Simulation summary

Within PBEsol on HSE06 geometries, a Ru(i) center in silicon-I (charge -1, spin 1/2, about D2d symmetry, nucleus: Ru with 10 Si at 2.44 to 2.73 Å, part of the defect and with the most spin) (remark: not checked against measurements) is found to have an e²Qq/h for ¹⁰¹Ru of -46.8 MHz.